Simulation summary

FeNi2HgN (P4/mmm) by DFT (r2SCAN) → mass per unit volume 11.03 g cm⁻³, ⟨d_NN⟩ 2.089 Å, lattice parameter a 3.923 Å, unit-cell parameter c 3.792 Å, Hg-site bond length averaged over the 12 nearest neighbours 2.743 Å
CdCl2 (P3m1) by r2SCAN+D3(BJ) → mass per unit volume 4.087 g cm⁻³, ⟨d_NN⟩ 2.639 Å, lattice parameter a 3.838 Å, unit-cell parameter c 17.52 Å, Cl-site bond length averaged over the 3 nearest neighbours 2.639 Å; vs observed: CdCl2 (R-3m): density 4.1 g/cm³
BaLaRuO4 (I4mm) by DFT (r2SCAN) → mass per unit volume 7.192 g cm⁻³, ⟨d_NN⟩ 2.170 Å, lattice parameter a 3.988 Å, unit-cell parameter c 12.82 Å, Ru-site bond length averaged over the 5 nearest neighbours 2.017 Å
LiBa2O6I (Fm-3m) by hybrid DFT (HSE06) → mass per unit volume 6.094 g cm⁻³, ⟨d_NN⟩ 2.116 Å, lattice parameter a 8.193 Å, Li-site bond length averaged over the 6 nearest neighbours 2.220 Å
GeSn10C (P3m1) by DFT (r2SCAN) → mass per unit volume 5.668 g cm⁻³, ⟨d_NN⟩ 2.651 Å, lattice parameter a 4.433 Å, unit-cell parameter c 21.89 Å, mean first-shell distance at the Sn site 2.751 Å
ordered Nb0.75Ta0.25 (Fm-3m) by DFT (r2SCAN) → mass per unit volume 10.58 g cm⁻³, ⟨d_NN⟩ 2.861 Å, lattice parameter a 6.608 Å, Ta-site bond length averaged over the 8 nearest neighbours 2.861 Å
Ta4Al3 (P6/mmm) by DFT (r2SCAN) → mass per unit volume 11.54 g cm⁻³, ⟨d_NN⟩ 2.641 Å, lattice parameter a 5.113 Å, unit-cell parameter c 5.116 Å, mean first-shell distance at the Ta site 3.014 Å
RhPd2Sn (P4/mmm) by DFT (r2SCAN) → mass per unit volume 11.49 g cm⁻³, ⟨d_NN⟩ 2.773 Å, lattice parameter a 3.921 Å, unit-cell parameter c 4.085 Å, Pd-site bond length averaged over the 12 nearest neighbours 2.812 Å
VTaCO (P-6m2) by DFT (r2SCAN) → mass per unit volume 9.231 g cm⁻³, ⟨d_NN⟩ 2.053 Å, lattice parameter a 3.556 Å, unit-cell parameter c 4.270 Å, O-site bond length averaged over the 5 nearest neighbours 2.086 Å
RbGaTe2 (I4/mcm) by hybrid DFT (HSE06) → mass per unit volume 4.844 g cm⁻³, ⟨d_NN⟩ 2.880 Å, lattice parameter a 8.909 Å, unit-cell parameter c 7.090 Å, Rb-site bond length averaged over the 10 nearest neighbours 3.748 Å
ZnCd2C3N6 (C2/m) by DFT (r2SCAN) → mass per unit volume 4.622 g cm⁻³, ⟨d_NN⟩ 1.497 Å, lattice parameter a 5.967 Å, lattice parameter b 10.34 Å, unit-cell parameter c 5.174 Å, lattice angle β of the conventional cell 112.6 degrees
TiPtS2Se2 (P-3m1) by r2SCAN+D3(BJ) → mass per unit volume 6.247 g cm⁻³, ⟨d_NN⟩ 2.470 Å, lattice parameter a 3.569 Å, unit-cell parameter c 11.21 Å, Ti-site bond length averaged over the 6 nearest neighbours 2.458 Å
B2 VRu, -1.5% biaxial strain in the (110) plane by DFT (r2SCAN) → mass per unit volume 9.608 g cm⁻³, ⟨d_NN⟩ 2.547 Å, shortest Ru nearest-neighbour distance 2.547 Å, maximum first-shell bond length around ruthenium 2.603 Å, strain perpendicular to the (110) plane 1.684 %
BaSrTa2N2Se4 (I4mm) by DFT (r2SCAN) → mass per unit volume 6.878 g cm⁻³, ⟨d_NN⟩ 2.419 Å, lattice parameter a 7.296 Å, unit-cell parameter c 8.442 Å, Se-site bond length averaged over the 2 nearest neighbours 2.628 Å
LuOsH6 (R-3m) by DFT (r2SCAN) → mass per unit volume 9.487 g cm⁻³, ⟨d_NN⟩ 1.775 Å, lattice parameter a 4.432 Å, unit-cell parameter c 11.46 Å, Lu-site bond length averaged over the 12 nearest neighbours 2.428 Å
CdHgZn2Se3Te (P1) by hybrid DFT (HSE06) → mass per unit volume 6.122 g cm⁻³, ⟨d_NN⟩ 2.547 Å, lattice parameter a 6.049 Å, lattice parameter b 6.058 Å, unit-cell parameter c 7.336 Å, average distance between Cd and its 4 nearest neighbours 2.700 Å